With r²SCAN, we obtain for interstitial Fe in monoclinic HfO2 (P21/c) (remark: this charge state isn't settled) a distance from the Fe atom to its nearest neighbour, O (charge +2) of 1.88 Å.
Calculations on CH3CH(CH2)NC(CH3)NCH(CH3)CH3 adsorbed on Co(0001) with rev-vdW-DF2 yield a net Bader charge on the adsorbate of -0.97 e, a work function change on adsorption (one adsorbate per 1.33 nm²) of -1.12 eV and a highest harmonic wavenumber of the adsorbate of 3043 cm-1.
Calculations on CpH adsorbed on α-cristobalite SiO2(101) with 4.9 single silanols per nm² (adsorbed as the whole molecule, 0.61 per square nanometre) with ωB97M-V//r²SCAN+rVV10 (remark: the same calculation in r2SCAN+rVV10 missed its lab check) yield an adsorption energy (negative if bound) of -0.55 eV.
With harmonic transition-state theory on optB88-vdW//rev-vdW-DF2, we obtain for hydrogen loss from adsorbed CHC (CHC* → C2* + H*) on the Ni/Si-terminated NiSi(010) slab with bulk axes b < a < c (remark: the same calculation in rev-vdW-DF2 missed its lab check on barriers; the surface itself rearranges) a log10 of the forward rate constant in s⁻¹ (200 °C) of 3.5, a log10 of the forward rate constant in s⁻¹ (300 °C) of 5.3, a log10 of the forward rate constant in s⁻¹ (400 °C) of 6.5 and a log10 of the backward rate constant in s⁻¹ (300 °C, per site at unit coverages) of 6.8.
Calculations on the gas-phase dissociative ionization e⁻ + 4-CF3C6H4NH2 → C6H6N⁺ (SMILES Nc1cc[c]cc1) + CF3 + 2 e⁻ (parent molecule: 4-(trifluoromethyl)aniline) with r²SCAN-D4//ωB97X-D3(BJ) yield a thermochemical threshold energy at 0 K of 11.97 eV.
With GGA-PBEsol, we obtain for chlorine atom replacing aluminum at the Σ3 [1-10](111) symmetric tilt grain boundary in RhAl of CsCl type (Γ = 1/0.61 atoms/nm²) (remark: not checked against measurements) a segregation energy from a substitutional site in bulk RhAl (negative if bound) (most stable site) of -1.33 eV.
With r²SCAN, we obtain for a potassium interstitial defect in zinc oxide (ZnO) a Bader charge of the K atom (defect charge +1) of 0.74 e.
With HISS, we obtain for B on Si's site next to In on Si's site in diamond cubic Si (Fd-3m) (net spin 1 μB at charge -1 and 0 μB at charge -2) (remark: the pair isn't bound at some charges; from an extrapolated curve; such barriers missed their lab check, and real ones can be far lower) a classical capture barrier from the configuration-coordinate curves (hole capture at charge -2) of 0.94 eV.
Calculations on SrTiO3 (perovskite, 4 f.u. cell, 1 In in place of Ti, 1 F in place of O) (most favorable arrangement found, cell and ions relaxed, space group P1, pseudo-cubic axes with a ≤ b ≤ c, monodomain fixed-strain response at 0 K) with r²SCAN+rVV10 with PBEsol's Born charges and ε∞ (remark: this method missed its lab check; a very soft mode makes the permittivity uncertain along one axis; the cell is polar, so this may be a frozen ferroelectric's response; omits the quantum motion that keeps real SrTiO3 non-polar) yield a mean static permittivity of 67.0, a static permittivity along a of 108, a static permittivity along b of 50.5 and a static permittivity along c of 42.5.
Calculations on the reaction CH2CH* → C2H2* + H* on Rh(211) with harmonic transition-state theory on optB88-vdW//rev-vdW-DF2 (remark: the same calculation in rev-vdW-DF2 missed its lab check on barriers) yield a log10 of the forward rate constant in s⁻¹ (200 °C) of 8.6, a log10 of the forward rate constant in s⁻¹ (300 °C) of 9.3, a log10 of the forward rate constant in s⁻¹ (400 °C) of 9.8 and a log10 of the backward rate constant in s⁻¹ (300 °C, per site at unit coverages) of 5.3.
With r²SCAN+rVV10, we obtain for a 180° ferroelectric domain wall lying in the (21-30) plane of wurtzite CuBr (IDB* wall with one kink per 2.5 unit cells, moving by kink propagation, +3% biaxial strain in the basal plane) (remark: not checked against measurements; small changes of the gap are unreliable) a theoretical band gap (of a single domain, on the supercell's k-mesh) of 0.87 eV, a theoretical band gap (with the walls, on the supercell's k-mesh) of 0.88 eV, a valence band edge relative to a single domain's of -0.04 eV and a conduction band edge relative to a single domain's of -0.03 eV.
With PBE0-D3(BJ) on r²SCAN+rVV10 geometries, we obtain for the reaction Si-O + H2O → Si-OH + H-O of one molecule with one Si-O bond in hydrogen-free silicon oxycarbide glass with 9 atomic percent carbon (simulated as Si42C10O64) (attack on Si bonded to 4 O, cleaving one typical 1.63 Å bond to O that bridges 2 Si at 134°) (remark: barely checked against measurements; the glass is a bond-switching model; probably about 0.2 eV too low, to judge by coupled cluster on molecules; the attacked bond doesn't fully break) a transition-state energy (relative to the free gas and the empty glass) of 1.36 eV and an activation barrier (from the molecule's lowest state beside the bond) of 1.40 eV.